First-principles data

Q: What does DFT-PBEsol give for N diffusion along the Rh(111)/Ta-terminated WC-type TaN(0001) coincidence interface (16:13 lattice match, 13.9° rotation, strains of 1.5% and 1.5% in TaN) (remark: the same calculation in r2SCAN missed its lab check; an idealized interface)?
A: The migration barrier of the interstitial N (along [-101]) is 2.13 eV and the migration barrier of the interstitial N (along [1-21]) is 2.13 eV.

Q: What does rev-vdW-DF2 give for N diffusion along the coincidence interface of Ir(111) with two sheets of graphene (near-coincidence match of 13:16 surface cells, in-plane rotation 13.9°, misfit accommodated by straining graphene -0.5% and -0.5%) (remark: the same calculation in r2SCAN missed its lab check; an idealized interface)?
A: The migration barrier of the interstitial N (along [-101]) is 0.90 eV and the migration barrier of the interstitial N (along [1-21]) is 0.90 eV.

Q: What does RPBE give for N diffusion within the Σ5 symmetric tilt grain boundary with (210) boundary plane and [001] tilt axis in fcc Cu (remark: the same calculation in r2SCAN missed its lab check)?
A: The migration barrier of the interstitial N (along [001]) is 0.39 eV and the migration barrier of the interstitial N (along [1-20]) is 0.63 eV.